HSE06 hybrid DFT run on In₂Se₃ in R3̄, #148 finished: calculated band gap = 0.42 eV [experiment: In2Se3 (α): band gap 1.35 eV]
r2SCAN meta-GGA run on Os4Al13 in C2/m finished: calculated band gap = 0.00 eV [experiment: band gap 0 eV (a metal, no gap)]
HSE06 hybrid DFT run on Ga₂BiTe₄ in I4/m, #87 finished: calculated band gap = 0.73 eV
r2SCAN+U+rVV10 run on InMnCsCl₄ in P2₁/m, #11 finished: calculated band gap = 3.10 eV
HSE06 hybrid DFT run on TiScLi₂S₄ in P2/m, #10 finished: calculated band gap = 1.09 eV
HSE06 hybrid DFT run on NpRb₅S₆ in C2/m, #12 finished: calculated band gap = 1.83 eV
r2SCAN meta-GGA run on Lu₂O₅C in Fmm2, #42 finished: calculated band gap = 4.69 eV
HSE06 hybrid DFT run on PdCoCs₂O₄ in C2/m, #12 finished: calculated band gap = 2.26 eV
HSE06 hybrid DFT run on CoThAs in P3̄m1, #164 finished: calculated band gap = 0.00 eV
HSE06 hybrid DFT run on RhCoMg₂As₂ in Ibam, #72 finished: calculated band gap = 0.00 eV
HSE06 hybrid DFT run on Cr₂MnNa₃Te₆ in C2/m, #12 finished: calculated band gap = 0.00 eV
HSE06 hybrid DFT run on Rb₂Zn(H₂P₂O₇)₂·2H₂O in P1̄, #2 finished: calculated band gap = 7.08 eV
HSE06 hybrid DFT run on AlPdZrLi in F4̄3m, #216 finished: calculated band gap = 1.08 eV
HSE06 hybrid DFT run on Cu₆La₃Ba₃O₁₄ in Fmm2, #42 finished: calculated band gap = 0.00 eV
HSE06 hybrid DFT run on FrRbVSe3 in C2/m finished: calculated band gap = 2.27 eV
HSE06 hybrid DFT run on C₁₂H₁₉NNiSi in P1̄, #2 finished: calculated band gap = 3.77 eV
r2SCAN meta-GGA run on Fr2TlScF6 in Fm-3m finished: calculated band gap = 5.56 eV
HSE06 hybrid DFT run on NaMg₃H₂P₃O₁₂ in C2/c, #15 finished: calculated band gap = 7.43 eV
HSE06 hybrid DFT run on Nb₂Ba₃S₉ in P2₁/c, #14 finished: calculated band gap = 2.27 eV
r2SCAN meta-GGA run on CrBeCe₃S₇ in P6₃, #173 finished: calculated band gap = 0.28 eV
r2SCAN+rVV10 run on AlTl₄F₇ in C2/m, #12 finished: calculated band gap = 3.63 eV
HSE06 hybrid DFT run on ScGeTe₄ in Cmc2₁, #36 finished: calculated band gap = 0.00 eV
r2SCAN+rVV10 run on PaLi₂I₆ in P3̄1c, #163 finished: calculated band gap = 1.16 eV
r2SCAN+rVV10 run on CsNaIrCl6 in P312 finished: calculated band gap = 0.28 eV